DFT results

rev-vdW-DF2 predicts that HCHO over Ir(111) partly covered by a (2×2) O adlayer of one-quarter monolayer in fcc threefold hollows (coverage 0.98 per nm², intact) (remark: at best metastable, as a reacted form is lower in r2SCAN+rVV10) has a min. d(C–Ir), adsorbate C to surface Ir of 2.10 Å.